{"formula": "MgO4Ti2", "sg": "#160", "case": "O-site N (N_O) (site 4 of 4), 1 of 16 replaced", "xc": "r2SCAN+D3(BJ)", "remark": "doubtful: it includes the strain energy of another functional's geometry", "substitution energy [eV]": 2.31}
{"formula": "AsLa2Te(110) slab", "sg": "#123", "case": "12.5 Å slab", "xc": "AM05", "remark": "doubtful: it includes the strain energy of another functional's geometry", "surface energy σ [J/m²]": 0.48}
{"formula": "Br6Mn2Pb", "case": "Br-site I (I_Br) (next to 3 Mn) in a sheet, 1 of 18 replaced", "xc": "r2SCAN", "valence band maximum below the vacuum level [eV]": 6.58}
{"formula": "AlPd5Zn2(100) slab", "sg": "#139", "case": "8.0 Å slab", "xc": "PBEsol", "electronic density of states near the Fermi level (within about 0.2 eV) [states/eV per atom]": 0.331}
{"formula": "Co3Ni2Si5(110) slab", "sg": "#123", "case": "7.9 Å slab", "xc": "HSE06", "E_vac − E_F [eV]": 4.84}
{"formula": "Ta5RhPt4", "sg": "P4/mmm", "case": "(101) surface, 5.5 Å film", "xc": "r2SCAN", "electronic density of states near the Fermi level (within about 0.2 eV) [states/eV per atom]": 0.721}
{"formula": "Ru5Rh", "sg": "R32", "case": "(10-10) surface, 4.0 Å film", "xc": "HISS", "remark": "doubtful: it includes the strain energy of another functional's geometry", "surface energy σ [J/m²]": 3.30}
{"formula": "Al6Ge2Rh", "sg": "#189", "xc": "r2SCAN", "ΔE_f [eV/atom]": -0.25}
{"formula": "AgAl", "sg": "P4/mmm", "case": "(100) surface, 7.1 Å film", "xc": "r2SCAN+SOC", "remark": "doubtful: it includes the strain energy of another functional's geometry", "surface energy σ [J/m²]": 1.02}
{"formula": "As2CaCu4", "sg": "#166", "case": "Cu-site Hg (Hg_Cu) (next to 4 As and 6 Cu), 1 of 16 replaced", "xc": "PBEsol", "electronic density of states near the Fermi level (within about 0.4 eV) [states/eV per atom]": 0.203}
{"formula": "Bi2Si2O7", "sg": "C2/m", "xc": "HSE06", "ΔE_f [eV/atom]": -2.10}
{"formula": "GaPSbSr2", "sg": "#11", "xc": "PBEsol", "average volume per atom [Å³/atom]": 29.1}
{"formula": "B2Pd13", "sg": "#2", "xc": "r2SCAN+SOC", "electronic density of states near the Fermi level (within about 0.4 eV) [states/eV per atom]": 0.921}
{"formula": "TaW2MoP4", "sg": "P3m1", "case": "Sb substituting for P (next to 3 Mo and 3 W), 1 in 16", "xc": "r2SCAN+D3(BJ)-ATM", "electronic density of states near the Fermi level (within about 0.4 eV) [states/eV per atom]": 0.401}
{"formula": "N2V3", "sg": "#167", "case": "neutral N self-interstitial (N_i), 40-atom simulation cell, V-rich chemical potentials", "xc": "HSE06", "remark": "doubtful: it includes the strain energy of another functional's geometry", "formation energy [eV]": 2.39}
{"formula": "KLaSe4Si", "sg": "#4", "case": "neutral missing La atom (v_La), 28-atom supercell, elemental reference states", "xc": "PBEsol", "remark": "doubtful", "formation energy [eV]": 7.47}
{"formula": "CaMg8Pd4", "sg": "C2/m", "case": "Ag substituting for Pd, 1 in 8", "xc": "r2SCAN", "lattice parameter a [Å]": 10.95, "cell length b [Å]": 9.444, "c-axis lattice parameter [Å]": 5.656, "average bond length at the dopant site (10 nearest neighbors) [Å]": 2.861, "relative variation of the volume per atom [%]": 1.155}
{"formula": "Ca2MoO6Sc", "sg": "#12", "case": "Mo-site Ta (Ta_Mo), 1 of 4 replaced", "xc": "HISS", "M_tot per cell [Bohr magnetons]": 3, "largest on-site spin moment [Bohr magnetons]": 0.620}
{"formula": "Al3Ca2MgZn4", "sg": "#115", "case": "neutral missing Zn atom (v_Zn) (site 2 of 3), 30-atom supercell, elemental reference states", "xc": "PBEsol", "remark": "doubtful", "formation energy [eV]": 0.92}
{"formula": "Co2B", "sg": "I4/mmm", "xc": "PBEsol", "polycrystalline longitudinal sound velocity [km s⁻¹]": 6.682, "v_t (polycrystal) [km s⁻¹]": 2.862, "θ_D from elastic constants [K]": 460.8}
{"formula": "Al5PAs2Sb2", "sg": "R3m", "case": "neutral Sb-on-P antisite, 70-atom cell, from the pure elements", "xc": "HSE06", "remark": "doubtful: it includes the strain energy of another functional's geometry", "formation energy [eV]": 0.61}
{"formula": "Ba5LiNb4O15", "sg": "#166", "case": "neutral Nb self-interstitial (Nb_i), 25-atom supercell, elemental reference states", "xc": "SevenNet-0 (machine-learned potential)", "formation energy [eV]": 3.63}
{"formula": "B2HgO6Sn", "sg": "#148", "xc": "r2SCAN", "electron effective mass [m0]": 0.44}
{"formula": "Fe2NiPd3", "case": "film with its surfaces parallel to the (100) planes, ~12 Å thick ({112} of the parent tetragonal lattice)", "xc": "r2SCAN", "electronic density of states near the Fermi level (within about 0.2 eV) [states/eV per atom]": 0.619, "spin polarisation near the Fermi level [%]": -65.34, "largest on-site spin moment [Bohr magnetons]": 3.527}